Computed values

graphene-supported Ir_6 cluster, most favorable adsorption geometry found, cluster unreacted with the surface / rev-vdW-DF2 (remark: the same calculation in r2SCAN+rVV10 missed its lab check) / E_b/n relative to isolated adatoms (positive = attractive): 3.05 eV / single-atom removal energy, referenced to an isolated adatom on the surface: 4.56 eV / formation energy per metal atom (reference: bulk metal): 3.14 eV / E_b = (E_slab + n E_atom − E_cluster/slab)/n: 4.57 eV / energy to split into supported clusters of 4 and 2 atoms: 4.84 eV / energy to split into supported clusters of 3 and 3 atoms: 5.53 eV
gas-phase ion-pair formation e⁻ + tBuBr → CH3CBr(CH2)CH3⁺ (rearranged) + H⁻ + e⁻, parent molecule: tert-butyl bromide / B2GP-PLYP-D3(BJ)//ωB97X-D3(BJ) (remark: not checked against measurements) / thermochemical threshold at 0 K: 10.51 eV
In-Zn-O in the amorphous phase (In:Zn at. ratio 1:1), O atom (neighbours Zn at 2.10 Å (which has 4 O), In at 2.11 Å (5 O), In at 2.16 Å (6 O), In at 2.25 Å (5 O); 2.43 Å from the defect) at interstitial H (charge 0; as H on metal; nearest metals Zn at 1.8 Å, Zn at 1.8 Å, In at 2.9 Å, In at 3.0 Å and Zn at 3.2 Å) / LAK on r2SCAN geometries (remark: a learned potential made the glass; the structure isn't a minimum in HSE06; this form is never the stable one in HSE06) / s-projected atomic spin population (PAW sphere): 0.003 electrons / p contribution to the atom's net spin in its projector augmented-wave (PAW) sphere: 0.077 electrons
bare molybdenum(110), reaction EtSH → SEt* + H* (by S-H scission; EtSH = ethanethiol), simulation cell cross-section 1.12 nm² / r2SCAN+rVV10 / S–H separation at the saddle point for the bond that breaks: 1.41 Å / lower bound on the magnitude of the imaginary vibrational frequency at the transition state: 71 cm-1
amorphous indium gallium zinc oxide with an atomic ratio of In:Ga:Zn = 1:3:2, In atom (bonded to 5 O; 2.69 Å from the defect) at interstitial H (charge +1; as a hydroxyl; nearest metals Ga at 2.4 Å, In at 2.7 Å, In at 2.7 Å, Ga at 3.0 Å and Zn at 3.3 Å) / DFT (r2SCAN) (remark: not checked against measurements; a learned potential made the glass; without the cell's charged background, about 0.2 eV higher per unit of positive charge; with the core hole its sign may differ) / initial-state chemical shift of the In 1s binding energy from its mean in the defect-free film: -0.10 eV / initial-state ΔBE(In 1s) vs. the same atom without the defect: 0.34 eV
Gd-substituted wurtzite AlN (16.7% cation-site substitution), (0001) film, +2% biaxial strain, Al40Gd8N48 SQS cell, homogeneous polarization switching via the h-BN-like structure / DFT (r2SCAN) (remark: not checked against measurements) / energy barrier to polarisation reversal, ΔE_b: 315.3 meV per formula unit / ΔE(reversed − initial), same dopant site occupancy: 4.8 meV per formula unit
V_O near the a-HfO2/a-In3GaZn2O8 interface, 1.4 Å into the amorphous HfO2 from interface 2, total charge +2, reaction: H in the O vacancy + H on a nearby anion → the vacancy + H2 / HISS + transition-state theory with a kT/h prefactor (remark: one path at one site in one model; the H2 is bound to the site; an end point may not be fully relaxed; may include a change elsewhere in the stack; the path dips below its start; not checked against measurements) / lg(k_f/s⁻¹), ZPE-corrected, at 125 °C: -4.4 / lg(k_f/s⁻¹), ZPE-corrected, at 400 °C: 2.9
tetragonal (P42/nmc) HfO2 with uncompensated vacancies on 1.56% of the O sites, clamped to the polar phase's (001) plane at -2% biaxial strain, in its own lowest orientation, Hf32O63 cell / DFT-LDA (remark: the same calculation in r2SCAN+rVV10 missed its lab check) / relative energy with respect to the ferroelectric Pca2_1 film: 57.2 meV per formula unit
the gas-phase protolysis ZrF4 + HCOOH → Zr(HCOO)F3 + HF / ωB97M-V//ωB97X-D3(BJ) (remark: this method missed its lab check on activation energies; the saddle lies below the separated products) / activation enthalpy at 298 K relative to the separated reactants on the singlet surface: -13.7 kJ/mol
Ga dangling bond back-bonded to three N atoms near the interface of Si3N4 on the polar faces of GaN, 0.6 Å into the GaN from interface 1, the Ga face, (0001), of GaN against Si3N4, total charge 0, reaction: Ga• + H2 → Ga-H + H / r2SCAN+rVV10 + transition-state theory with a kT/h prefactor (remark: one path at one site in one model; a route with other bond changes is lower; the released atom ends up bonded, not free; an end point may not be fully relaxed; not checked against measurements) / log10 of the ZPE-corrected reverse rate constant in s⁻¹ at 125 °C: 10.6 / log10 of the ZPE-corrected reverse rate constant in s⁻¹ at 400 °C: 11.8
self-trapped-hole peroxide state (q = +2) in a-In-Ga-Zn-O with In:Ga:Zn = 1:1:2, within a few Å of a VBM O site, initial bonds: O–Zn 1.88 Å, O–Zn 1.90 Å, O–Zn 1.91 Å / DD-PBE0 (remark: a learned potential made the glass; not checked against measurements, and a related check on crystals missed; a single hole may be bound too weakly; one site in one model; includes a lasting rearrangement of the glass) / effective correlation energy U: -0.16 eV
amorphous SiO2 with 4.1 OH per 100 Å² of surface, HfCl4 adsorbed on a full inhibitor layer of HCOOH (bound by HCOOH + OH* → CHO2* + H2O; 4.1 per nm²), less one molecule per cell,, supercell area 1.45 nm², p_gas = 10 Pa / transition-state theory on HSE06-D3(BJ)//r2SCAN+rVV10 (remark: not checked against measurements; one patch of a glass that a learned potential made; the slab has a lower form; with estimated vibrations) / log10 of the equilibrium site occupancy (fraction of sites) by the intact molecule at 250 °C, neglecting reactions: -3.3
gas-phase dissociation Zr(NCO)(OMe)3 → Zr(OMe)3 + NCO / PBE0-D3(BJ)//ωB97X-D3(BJ) (remark: not checked against measurements) / bond cleavage energy at 0 K: 5.18 eV
Al3Sc [Pm-3m], P trapped at a vacancy of Al, P next to 4 Sc and 8 Al / DFT (r2SCAN) / P LVM energy (lowest of 3 modes, fixed host): 9 meV / P vibrational energy ħω (middle of three modes, frozen host lattice): 24 meV / highest of the three localised-mode energies of phosphorus (frozen host): 24 meV
Al-substituted anatase TiO2 with 2 Al on the Ti sublattice and 1 vacancy on the O sublattice per 12 f.u., lowest-energy config. found, stress = 0, SG C2/m, ideal anatase axes, a ≤ b / DFT-LDA (remark: not checked against measurements) / lattice constant a: 3.634 Å / length of lattice vector b: 3.775 Å / lattice parameter c: 9.622 Å / formula-unit volume: 32.97 Å3 / greatest deviation of any interaxial angle from 90°: 2.2 °
otherwise H-terminated Si(001)-(2×1), reaction C2H2(g) → C2H2* (addition to dangling bonds; one C atom bonds to each site) at the two atoms of one dimer (bare Ge and bare Ge), periodic surface cell, 2.36 nm² / ωB97M-V//r2SCAN+rVV10 (remark: r2SCAN+rVV10 missed its lab check on barriers) / activation energy with respect to the adsorbed reactant: 0.49 eV / apparent barrier referenced to separated reactants: -0.09 eV / reverse barrier height E_b,rev: 2.06 eV
am-InGaZnO4, O atom (bonded to 3 In and 1 Ga; 3.79 Å from the defect) at interstitial H (charge -1; as a hydroxyl; nearest metals Ga at 2.3 Å, In at 2.8 Å, In at 2.9 Å, In at 3.2 Å and In at 3.3 Å) / DFT (r2SCAN) (remark: not checked against measurements; a learned potential made the glass; it may ionize in a larger cell; metals trap two of the electrons, and in HSE06 such forms are almost never as stable as charge +1; without the cell's charged background, about 0.2 eV higher per unit of positive charge; with the core hole its sign may differ) / initial-state chemical shift of the O 1s binding energy from its mean in the defect-free film: 0.12 eV / initial-state ΔBE(O 1s) vs. the same atom without the defect: 0.06 eV
clean (0001) surface of ruthenium, P atom (bonded to 3 Ru of the surface) of reacted PH3 (split into P (on Ru) and 3 × H (on Ru)), adsorbed at an areal density of 0.99/nm² / r2SCAN on r2SCAN+rVV10 geometries (remark: other products may be lower) / initial-state Bader charge of P (no core hole): -0.06 e / Bader charge on P in the core-hole state, including the charge of the hole: -0.40 e / Bader electrons gained by the adsorbate upon core-hole creation (overestimates the charge transfer): 1.34
the aqueous oxidation of the Si-Si bond of SiF2-Si on an edge of a ten-atom cage cut from silicon and capped with H, as on a (100) face (a cluster model of silicon) by peracetic acid, 3 further explicit waters, etchant at 1 mol/L, multistep oxidation / PBE0-D3(BJ)/SMD//B3LYP-D4 (remark: this method missed its lab check; the change with temperature is unreliable) / base-10 logarithm of the per-bond Eyring rate in s⁻¹ at 80 °C and an etchant concentration of 1 mol L⁻¹: 4.4
removal of SH from gaseous SiCl3(SH) to leave SiCl3 / ωB97M-V//ωB97X-D3(BJ) (remark: not checked against measurements) / bond cleavage energy at 0 K: 3.86 eV
rock salt GaN with Zn on 16.7% of the cation sites and Ta on 8.33% of the cation sites, stress-free, one quasi-random Ga36Zn8Ta4N48 cell / r2SCAN+rVV10 (remark: this method missed its lab check) / ΔE relative to wurtzite: 678.1 meV per formula unit
4H-SiC(0001), with one OH on each top Si atom, etch step (*C)3Si(OH) + HBr(g) → (*C)2SiBr(OH) + *CH (HBr breaking the Si-C back bond), 0.98 nm² cell / transition-state theory on RPBE//r2SCAN+rVV10 (remark: r2SCAN+rVV10 missed its lab check on barriers; on the hexagonally stacked one of this polytype's two terraces) / log10 reaction rate (s⁻¹ per free site, from gas, 1 Torr, 25 °C): -71.4 / log10 reaction rate (s⁻¹ per free site, from gas, 1 Torr, 250 °C): -39.9 / log10 reaction rate (s⁻¹ per free site, from gas, 1 Torr, 600 °C): -23.1
clean (0001) surface of cobalt, surface Co atom (bonded to 9 Co, and to S of the adsorbate; 0.1 Å above the adsorbate-free surface's top heavy atom; one of 2 alike) beside intact adsorbed EtSH, adsorbed at an areal density of 1.19/nm² / r2SCAN ΔSCF on r2SCAN+rVV10 geometries (remark: its lab check passed, but had no case like this; at best metastable, as a reacted form is lower; about the mean of a spin-split line) / Co 2p3/2 chemical shift referenced to the substrate's own Co 2p3/2 line: -0.06 eV / Co 2p3/2 XPS shift due to initial-state effects, measured from the substrate's own peak: -0.19 eV / final-state (screening) contribution to the Co 2p3/2 binding energy shift from the substrate line: 0.13 eV
Ta-substituted SnO2 (P42/mnm, Sn-site dopant fraction x = 6.25%, N_Ta = 1.7×10²¹ cm⁻³), periodically doped with neutral impurities, r2SCAN cell parameters from before doping, excluding SOC / DFT (r2SCAN) (remark: not checked against measurements) / mean energy of the third-lowest Ta d level in the conduction band (above the valence band edge): 4.56 eV / bottom of the third-lowest Ta d level in the conduction band (above the valence band edge): 4.10 eV / top of the third-lowest Ta d level in the conduction band (above the valence band edge): 4.79 eV / filling of the third-lowest Ta d level in the conduction band: 0.0 % / share on Ta of the third-lowest Ta d level in the conduction band: 63 %
Lu2Ni2Al [No. 71], r²SCAN geometry, a < b < c setting / HSE06 + Boltzmann transport with a constant mean free path (remark: not checked against measurements) / [ρ(B) − ρ(0)]/ρ(0) (orbital, B ⊥ J, mean of three axes, Bλ = 100 T nm): 1.8 % / [ρ(B) − ρ(0)]/ρ(0) (orbital, B ⊥ J, mean of three axes, Bλ = 1000 T nm): 45 % / longitudinal orbital MR ratio [ρ(B) − ρ(0)]/ρ(0) at Bℓ = 100 T nm, three-axis mean: 0.83 % / longitudinal orbital MR ratio [ρ(B) − ρ(0)]/ρ(0) at Bℓ = 1000 T nm, three-axis mean: 19 %
Ga-Zn-O in the amorphous phase (Ga:Zn at. ratio 1:2), Ga atom (with a share of the trapped electrons; neighbours O at 1.92, 1.92 and 1.97 Å; nearest metal Zn at 2.57 Å; 1.65 Å from the defect) at an O vacancy (charge 0; the missing O was bonded to 1 Ga and 3 Zn; nearest metals Zn at 1.5 Å, Ga at 1.7 Å, Zn at 2.0 Å, Zn at 3.1 Å and Zn at 3.2 Å) / DFT (r2SCAN) (remark: not checked against measurements; a learned potential made the glass; with the core hole its sign may differ) / initial-state chemical shift of the Ga 1s binding energy from its mean in the defect-free film: 0.04 eV / initial-state ΔBE(Ga 1s) vs. the same atom without the defect: -0.11 eV
β-Si3N4(0001) with 6.0 NH2 and 6.0 NH per nm², band of the N-H stretch of weakly hydrogen-bonded NH bonded to two Si (one mode per cell) at the reacting site before the step N-MoF5* + NH3 → N-MoF4(NH2)* + HF (earlier: MoF6 binds at N-H and loses F as HF; one surface proton had also moved), 1.5 nm² cell / DFT (PBEsol) (remark: not checked against measurements) / infrared band strength per cell for out-of-plane polarisation: 22 km/mol
gas-phase dissociative ionization e⁻ + SiMe2(NCO) → SiMe(NCO) + CH3⁺ + 2 e⁻ / B2GP-PLYP-D3(BJ)//ωB97X-D3(BJ) (remark: not checked against measurements) / thermochemical threshold at 0 K: 12.19 eV
clean W(110) surface after uptake of 3.5 F atoms/nm², 0.85 nm^2 surface supercell / RPBE//r2SCAN+rVV10 (remark: r2SCAN+rVV10 missed its lab check on level shifts) / electron work function: 4.82 eV / change in work function from the unmodified surface: 0.17 eV
a free-standing (100) film of 6 cation layers cut from non-polar orthorhombic (Pbcn) ZrO2, indexed on a 5.0 × 5.6 × 5.2 Å cell, at -1.5% biaxial strain, bare / HSE06 on r2SCAN+rVV10 geometries (remark: not checked against measurements) / E_bulk(parent crystal, same strain) − E_bulk(monoclinic P21/c, unstrained): 134.8 meV per cation
Si4O5N2 in non-crystalline form, one HF molecule, energetically preferred site in one glass model, centered 2.52 Å from the nearest atom of the unperturbed network, closest approach H–O at 1.62 Å / rev-vdW-DF2 on r2SCAN+rVV10 geometries (remark: not checked against measurements; a learned potential made the glass; for the intact gas, which may also react with the glass) / insertion energy (from the gas phase, negative when bound): -0.55 eV
reaction CH3C(O)OOH + SiH2(CH3)(SiH2OH) → CH3COOH + SiH2(CH3)(OSiH2OH) in aqueous solution, undissociated solutes at 1 mol L⁻¹ in pure water, no explicit solvent molecules / ωB97M-V/SMD//B3LYP-D4 (remark: checked against only a few measurements) / Gibbs free energy of reaction at 25 °C: -553.6 kJ/mol / electronic energy change of the reaction: -561.1 kJ/mol